DFT results

formula & system & theory & remark & result \\
\hline
bare NiAl(110) & ordered monolayer of the carboxylic acid C12H24O2 (R-COOH → RCOO* + ½ H2, R = undecyl), 4.33 molecules per nm², 1 per cell & rev-vdW-DF2 & - & tail gauche bond count 0 per cell; mean count of surface attachment bonds 2 per molecule; average O–Al bond length (molecule–surface) 1.90 Å \\
pristine (111) facet of Pt & ordered monolayer of the sulfonic acid C18H38O3S (R-SO3H → RSO3* + ½ H2, R = octadecyl), 5 molecules per nm², 1 per cell & rev-vdW-DF2 & includes a rearrangement of the surface & tail gauche bond count 0 per cell; mean count of surface attachment bonds 2 per molecule; average O–Pt bond length (molecule–surface) 2.19 Å \\
pristine MgO(100) & ordered monolayer of the phosphonic acid C4H11O3P (R-PO(OH)2 → RPO3H* + H*, R = butyl, H* on a surface anion), 4.55 molecules per nm², 2 per cell & rev-vdW-DF2 & protons moved, so the layer isn't quite the equation's product; the molecules pull a cation off the surface, and may etch it & tail gauche bond count 0 per cell; mean count of surface attachment bonds 4 per molecule; average O–Mg bond length (molecule–surface) 2.15 Å \\
bare tetragonal SrTiO3(001), SrO-ended & ordered monolayer of the carboxylic acid C19H38O2 (R-COOH → RCOO* + H*, R = octadecyl, H* on a surface anion), 3.3 molecules per nm², 1 per cell & rev-vdW-DF2 & - & tail gauche bond count 0 per cell; mean count of surface attachment bonds 4 per molecule; average O–Sr bond length (molecule–surface) 2.69 Å \\
unpassivated (110) face of rutile-structured GeO₂ & ordered monolayer of the phosphonic acid C12H27O3P (R-PO(OH)2 → RPO3H* + H*, R = dodecyl, H* on a surface anion), 2.8 molecules per nm², 1 per cell & rev-vdW-DF2 & sensitive to the slab's thickness & tail gauche bond count 0 per cell; mean count of surface attachment bonds 2 per molecule; average O–Ge bond length (molecule–surface) 1.98 Å \\
pristine (1̄11) facet of monoclinic-phase ZrO₂ & ordered monolayer of the carboxylic acid C7H5F9O2 (R-COOH → RCOO* + H*, R = 1H,1H,2H,2H-perfluorohexyl, H* on a surface anion), 3.38 molecules per nm², 3 per cell & rev-vdW-DF2 & - & tail gauche bond count 1 per cell; mean count of surface attachment bonds 2 per molecule; average O–Zr bond length (molecule–surface) 2.25 Å \\
pristine (110) facet of Ta & ordered monolayer of the sulfonic acid C12H26O3S (R-SO3H → RSO3* + ½ H2, R = dodecyl), 5.21 molecules per nm², 2 per cell & rev-vdW-DF2 & - & tail gauche bond count 0 per cell; mean count of surface attachment bonds 3 per molecule; average O–Ta bond length (molecule–surface) 2.29 Å \\
pristine (111) facet of Rh & ordered monolayer of the phosphonic acid C6H6F9O3P (R-PO(OH)2 → RPO3H* + ½ H2, R = 1H,1H,2H,2H-perfluorohexyl), 3.22 molecules per nm², 2 per cell & rev-vdW-DF2 & - & tail gauche bond count 0 per cell; mean count of surface attachment bonds 2.5 per molecule; average O–Rh bond length (molecule–surface) 2.20 Å \\
unpassivated (110) face of rutile-structured SnO₂ & ordered monolayer of the thiol C11H22S (R-SH → RS* + H*, R = undec-10-enyl, H* on a surface anion), 3.11 molecules per nm², 2 per cell & rev-vdW-DF2 & sensitive to the slab's thickness & tail gauche bond count 0 per cell; mean count of surface attachment bonds 1 per molecule; average S–Sn bond length (molecule–surface) 2.51 Å \\
bare AlN(10-10) & ordered monolayer of the carboxylic acid C9H18O2 (R-COOH → RCOO* + H*, R = octyl, H* on a surface anion), 4.32 molecules per nm², 2 per cell & rev-vdW-DF2 & - & tail gauche bond count 0 per cell; mean count of surface attachment bonds 1.5 per molecule; average O–Al bond length (molecule–surface) 1.84 Å \\
pristine (111) facet of Ir & ordered monolayer of the phosphonic acid C12H24F3O3P (R-PO(OH)2 → RPO3H* + ½ H2, R = 12,12,12-trifluorododecyl), 4.49 molecules per nm², 2 per cell & rev-vdW-DF2 & - & tail gauche bond count 0 per cell; mean count of surface attachment bonds 2 per molecule; average O–Ir bond length (molecule–surface) 2.16 Å \\